Computed values

BEEF-vdW predicts that W5Pt (Cmmm) has a N(E) within ~0.2 eV of EF of 0.907 states/eV per atom.